Computed values

Al<sub>3</sub>La<sub>2</sub>Pd<sub>4</sub>Si (P-4m2) by DFT-HSE06 (remark: doubtful) => DOS within ~0.2 eV of E<sub>F</sub> 0.489 states/eV per atom
AuPt<sub>3</sub>Y<sub>2</sub> (P4mm) by DFT-HSE06 (remark: doubtful) => DOS within ~0.2 eV of E<sub>F</sub> 0.304 states/eV per atom